Computed values

Calculations on Bi3O3(AsO4) (R3m, No. 160) with r²SCAN yield a crystallographic density D_x of 7.92 g/cm³, an E_compound − E_competing phases of 57 meV atom⁻¹ and an atomization energy per atom of 4.01 eV atom⁻¹.
Calculations on ScNiGa2 (Cmcm, No. 63) with r²SCAN yield a crystallographic density D_x of 6.60 g/cm³, an E_compound − E_competing phases of -44 meV atom⁻¹, an atomization energy per atom of 4.28 eV atom⁻¹ and a DOS at the Fermi level of 0.37 per eV per atom.